With PET-OMat-S (machine-learned potential), we obtain for a neutral Se-site vacancy (V(Se)) (4-fold site) in triclinic BaBiSe3 [P-1] (30-atom cell, from the pure elements) a defect formation energy of 0.63 eV.

Calculations on Ge incorporated on the Tl sublattice (Ge(Tl)) in orthorhombic CaO4Tl2 [Cmcm] (1 in 12) with HSE06 yield a calculated widest band gap in the vicinity of the Fermi level of 0.980 eV and a calculated energy gap between occupied and unoccupied states of 0.000 eV.

With r²SCAN, we obtain for orthorhombic MnNi5 [Cmmm] a calculated bandgap of 0.00 eV.

With PBEsol, we obtain for monoclinic Cd2Hg2S5Zn (010) [Cm] (6.1 Å film) a surface energy γ of 0.39 J/m².

Calculations on rhombohedral Ru3Sb2Ti2 [R3m] with PBEsol yield a lowest zone-center optical phonon frequency (negative if imaginary) of 116.5 cm^-1.

Calculations on the (010) surface of V3Cu [Cmmm] (9.7 Å film) with HSE06 (remark: doubtful: it includes the strain energy of another functional's geometry) yield a surface energy γ of 2.42 J/m².

Calculations on Al incorporated on the Zn sublattice (Al(Zn)) (site 1 of 2) in triclinic Au10BiZn2 [P-1] (1 in 4) with PBEsol yield an a of 5.468 Å, a b of 6.964 Å, a unit-cell parameter c of 7.200 Å, an average bond length at the dopant site (10 nearest neighbors) of 2.693 Å and a relative change in volume per atom of 0.181 %.

Calculations on tetragonal disilicon carbide (100) [I-4m2] (9.7 Å film) with HSE06 (remark: doubtful: the k-mesh, or the interpolation on it, may be too coarse) yield a work function φ of 4.59 eV.

Calculations on P incorporated on the Te sublattice (P(Te)) in orthorhombic CsGaHg2Te4 [I222] (1 in 16) with r²SCAN yield a net magnetic moment of the simulation cell (spin only) of 1 Bohr magnetons and a maximum site-projected spin moment of 0.468 Bohr magnetons.

Calculations on monoclinic AlLu2O6Sc [C2/m] with HSE06 yield a calculated widest band gap in the vicinity of the Fermi level of 5.556 eV and a calculated energy gap between occupied and unoccupied states of 5.556 eV.

With HSE06, we obtain for monoclinic GeS7Sb4 [P21/m] a calculated widest band gap in the vicinity of the Fermi level of 1.620 eV and a calculated energy gap between occupied and unoccupied states of 1.620 eV.

Calculations on triclinic As2Ta9Te16 [P1] (far pair) with r²SCAN+D3(BJ) yield a shortest As···As pair distance d_min of 4.652 Å.

Calculations on Sn incorporated on the Mn sublattice (Sn(Mn)) in cubic manganese aluminum [Pm-3m] (1 in 16) with HSE06 yield a substitution energy of 2.16 eV.

Calculations on triclinic Re2SSe3 [P-1] with rVV10 yield an enthalpy of formation of -0.41 eV atom⁻¹.

With HSE06, we obtain for a (100) slab of Cu5NiPt4 (about 13 Å thick (on the ordered crystal's own axes)) (remark: doubtful) a work function φ of 4.96 eV.

Calculations on monoclinic Al2Cu4Ni (010) [Cm] (3.6 Å film) with r²SCAN yield a surface energy γ of 1.79 J/m².

Calculations on a neutral Mg-site vacancy (V(Mg)) (11-fold site) in hexagonal CaIn4Mg6 [P-6m2] (33-atom cell) with SCAN+rVV10 yield a density of states within about 0.4 eV of the Fermi energy of 0.364 states/eV per atom.

With PBEsol, we obtain for monoclinic Ge4Hf4Ni (110) [C2/m] (13.8 Å film) a surface energy γ of 2.25 J/m².

With HSE06, we obtain for neutral antisite Ti on the Mn sublattice (Ti(Mn)) in cubic MnRuSiTi [F-43m] (32-atom cell) a density of states within about 0.4 eV of the Fermi energy of 0.175 states/eV per atom, a spin polarization around the Fermi energy of -90.63 %, a net magnetic moment of the simulation cell (spin only) of 5 Bohr magnetons and a maximum site-projected spin moment of 1.310 Bohr magnetons.

With SCAN, we obtain for C incorporated on the B sublattice (C(B)) in hexagonal BPt3 [P6322] (1 in 6) (remark: doubtful: it includes the strain energy of another functional's geometry) a substitution energy of 2.47 eV.

Calculations on tetragonal silver aluminium oxide (110) [I-42d] (10.5 Å film) with TASK yield a conduction band minimum below the vacuum level of 3.60 eV.

With HISS, we obtain for orthorhombic stannous sulfide (010) [P212121] (8.9 Å film) a calculated lowest direct bandgap of 1.850 eV. Experiment gives bulk SnS (orthorhombic, Pnma) a smallest direct gap of 1.3 eV (bulk).

Calculations on a neutral Ga-site vacancy (V(Ga)) (site 1 of 3) in trigonal Ga3Y2Zn [P3m1] (24-atom cell) with r²SCAN yield an average nearest-neighbor outward relaxation at the defect site of -0.151 Å and a maximum displacement of a host atom from its unrelaxed position of 0.157 Å.

Calculations on the (010) surface of In3Ga2AsSb4 [Cm] (6.7 Å film) with PBEsol+D3(BJ) (remark: doubtful: it includes the strain energy of another functional's geometry) yield a surface energy γ of 0.78 J/m².